DFT results

Ba₈PdPt₄ in No. 8 by r2SCAN → Fermi-level DOS including spin-orbit effects 0.53 per eV per atom
BaScIO6 in P312 by HSE06 → calculated smallest direct gap 4.37 eV, calculated E_g (with SOC) 4.37 eV, calculated min. direct gap (incl. SOC) 4.37 eV
Y₂Ni₂Al₃ in No. 12 by r2SCAN → site-resolved magnetic moment (Y) 0.07 μ_B, site-resolved magnetic moment (Ni) 0.09 μ_B
Nb₃FeB₇ in No. 63 by r2SCAN → mean atomic volume 9.0 Å³/atom
CaBi2InO6 in R3 by r2SCAN → electric field gradient (EFG) V_zz at calcium nuclei 1.77 ×10²¹ V/m², (V_xx − V_yy)/V_zz at the Ca site 0.00, Ca NQCC (absolute value) 1.74 MHz, highest-frequency Ca NQR line 0.373 MHz, electric field gradient (EFG) V_zz at indium nuclei 4.79 ×10²¹ V/m², (V_xx − V_yy)/V_zz at the In site 0.00
Rb₃Tl₃SrBr₈ in No. 166 by r²SCAN+rVV10 → mean Bader charge on rubidium atoms 0.84 e, mean Bader charge on thallium atoms 0.68 e, mean Bader charge on strontium atoms 1.58 e, mean Bader charge on bromine atoms -0.77 e
NaLa₂SbO₆ in No. 148 by r2SCAN → electric field gradient (EFG) V_zz at oxygen nuclei 5.79 ×10²¹ V/m², (V_xx − V_yy)/V_zz at the O site 0.51, O NQCC (absolute value) 3.59 MHz, highest-frequency O NQR line 1.03 MHz
Sc₂ZrMoO₈ in No. 65 by r2SCAN → elastic modulus c44 76.3 GPa, elastic modulus c55 113 GPa, elastic modulus c66 34.2 GPa